DFT results

- In5GaN3As3 (space group P3m1): SCAN (remark: doubtful: it includes the strain energy of another functional's geometry) ΔHf 0.23 eV/atom
- Cs3RbPd2H4 (space group No. 38): PET-MAD-S 1.6+D3(BJ) (machine-learned potential) ΔHf -0.27 eV/atom
- Mo4ZrSTe9 (space group No. 8): HSE06 hybrid DFT (remark: doubtful: it includes the strain energy of another functional's geometry) ΔHf -0.45 eV/atom
- Ge2Pb3ZnO6 (space group No. 99): DFT-LDA (remark: doubtful: it includes the strain energy of another functional's geometry) ΔHf -1.18 eV/atom
- C10H12N2S4 (space group No. 2): r2SCAN+D3(BJ) (remark: doubtful: it includes the strain energy of another functional's geometry) ΔHf -0.10 eV/atom
- GeSn3TeSe3 (space group No. 74), Imma atomic arrangement with 42% mixed pairs: SG4 (remark: doubtful: it includes the strain energy of another functional's geometry) ΔHf -0.33 eV/atom
- Ba2BiCl (space group R-3m): HSE06 hybrid DFT ΔHf -1.70 eV/atom
- CCl2Se4 (space group No. 33): r2SCAN+rVV10 (remark: doubtful: it includes the strain energy of another functional's geometry) ΔHf 0.02 eV/atom
- BaAg2HfSe4 (space group No. 23): r2SCAN meta-GGA ΔHf -1.20 eV/atom
- PtCoSi4 (space group No. 166): MACE-MPA-0 (machine-learned potential) ΔHf -0.44 eV/atom
- Ni2Mo2Si3Ge (space group P4mm): r2SCAN+rVV10 ΔHf -0.10 eV/atom
- PbZnSn2SeS3 (space group No. 8): PET-OMat-S (machine-learned potential) (remark: doubtful: it relaxed to a cell whose proportions differ from the given one's by over 8%) ΔHf -0.45 eV/atom
- Hf2ZrSe3Te3 (space group P3m1): r2SCAN+D3(BJ) ΔHf -1.28 eV/atom
- Mg5Ag3 (space group Cmmm): DFT-LDA (remark: doubtful: it includes the strain energy of another functional's geometry) ΔHf -0.20 eV/atom
- CoGa2 (space group No. 123): optB88-vdW ΔHf -0.20 eV/atom
- MgZnBi4Se8 (space group R3m): HSE06 hybrid DFT ΔHf -0.48 eV/atom
- Mn2ZnC (space group No. 166): RPA@PBEsol (remark: doubtful: it includes the strain energy of another functional's geometry) ΔHf -0.07 eV/atom
- antiperovskite Ca3SnO (space group No. 221): OFR2 ΔHf -1.71 eV/atom
- FeCdGa5 (space group No. 40): DFT-LDA (remark: doubtful: it includes the strain energy of another functional's geometry) ΔHf -0.02 eV/atom
- CsHgZnSe2 (space group No. 67): vdW-DF3-opt1 (remark: doubtful: it includes the strain energy of another functional's geometry) ΔHf -0.59 eV/atom
- Co3Ni8 (space group C2/m): optB88-vdW (remark: doubtful: it includes the strain energy of another functional's geometry) ΔHf 0.01 eV/atom
- Pb2CdSnS4 (space group No. 166): SCAN (remark: doubtful: it includes the strain energy of another functional's geometry) ΔHf -0.57 eV/atom
- Ti3Ir (space group No. 123): HSE06 hybrid DFT ΔHf -0.56 eV/atom
- Au2Cu2SnBi (space group No. 63): MS0 (remark: doubtful: it includes the strain energy of another functional's geometry) ΔHf -0.08 eV/atom
- Mo3Co3Ru2 (space group No. 25): SevenNet-l3i5 (machine-learned potential) ΔHf 0.13 eV/atom
- C14H10N2 (space group No. 14): PBEsol+D3 ΔHf 0.03 eV/atom
- TaMoN2 (space group No. 187): r2SCAN+D3(BJ) ΔHf -0.88 eV/atom
- MnFe7B8 (space group Cm): PET-OMat-S (machine-learned potential) ΔHf -0.39 eV/atom
- Sn3Zn2SeTe4 (space group No. 160): PET-MAD-S 1.6 (machine-learned potential) (remark: doubtful: it relaxed to a cell whose proportions differ from the given one's by over 8%) ΔHf -0.31 eV/atom
- Ti4NbCo5 (space group No. 123): DFT (PBEsol) ΔHf -0.36 eV/atom
- SnV2S5Te (space group No. 156): DFT-LDA (remark: doubtful: it includes the strain energy of another functional's geometry) ΔHf -0.58 eV/atom
- Pd5Cu3 (space group No. 193): HSE06 hybrid DFT ΔHf -0.04 eV/atom